Simulation summary

When ordered Zr0.5Ti0.5Se3 in P-1 is calculated with rev-vdW-DF2, the electronic density of states near the Fermi level (within about 0.4 eV) is 0.181 states/eV per atom and the ΔH_mix relative to ZrSe3 (P21/m) and TiSe3 (P21/m) is 9.708 meV atom⁻¹. When Pd on the Ni site (PdNi) in MoNiAl10 intermetallic in R-3 (1/4 substitution) is calculated with hybrid DFT (HSE06), the electronic density of states near the Fermi level (within about 0.4 eV) is 0.388 states/eV per atom. When La on the Y site (LaY) in Mg3Y3CuSi2 (magnesium yttrium copper silicide) in P-62m (1/9 substitution) is calculated with DFT-PBEsol, the electronic density of states near the Fermi level (within about 0.4 eV) is 0.397 states/eV per atom. We ran r2SCAN+rVV10 on a neutral Ag vacancy in Sc6CoAg2 in Amm2 (27-atom cell) and found that its electronic density of states near the Fermi level (within about 0.4 eV) is 1.335 states/eV per atom. When a neutral vacant Pt site (VPt) (site 2 of 4) in Ca2MgPt7P3 (calcium magnesium platinum phosphide) in I-4m2 (supercell of 26 atoms) is calculated with r2SCAN+rVV10, the electronic density of states near the Fermi level (within about 0.4 eV) is 0.324 states/eV per atom. We ran HSE12s on a neutral Cu-on-Zr antisite (CuZr) in ZrTiCu2Si4 (zirconium titanium copper silicide) in P4mm (supercell of 32 atoms) and found that its electronic density of states near the Fermi level (within about 0.4 eV) is 0.285 states/eV per atom. When a neutral vacant Se site (VSe) (site 2 of 7) in TaMo3Se7Te in P3m1 (supercell of 36 atoms) is calculated with r2SCAN+rVV10, the electronic density of states near the Fermi level (within about 0.4 eV) is 0.163 states/eV per atom. We ran LDA (VWN) on NbMoS2Se2 in C2/m and found that its electronic density of states near the Fermi level (within about 0.4 eV) is 0.556 states/eV per atom. We ran DFT (r2SCAN) on Fe on the Cu site (FeCu) (site 1 of 6) in Co2NiCu3 intermetallic in P3m1 (Fe doping level: 5.56%) and found that its electronic density of states near the Fermi level (within about 0.4 eV) is 0.702 states/eV per atom, its spin polarization P close to the Fermi level is -56.24 %, its net spin magnetic moment per cell is 28.23 Bohr magnetons and its largest on-site spin moment is 3.055 Bohr magnetons. We ran r2SCAN+SOC on a neutral W-on-Ta antisite (WTa) (3-fold site) in Ta2NbWC3 (tantalum niobium tungsten carbide) in R3m (supercell of 28 atoms) and found that its electronic density of states near the Fermi level (within about 0.4 eV) is 0.359 states/eV per atom. When Ge on the C site (GeC) (next to 1 Si, 2 Ti and 1 W) in WTi2SiC4 in Pm (1/16 substitution) is calculated with DFT (r2SCAN), the electronic density of states near the Fermi level (within about 0.4 eV) is 0.333 states/eV per atom. We ran DFT (LDA) on TiNi2Al intermetallic in P6_3/mmc and found that its electronic density of states near the Fermi level (within about 0.4 eV) is 0.698 states/eV per atom.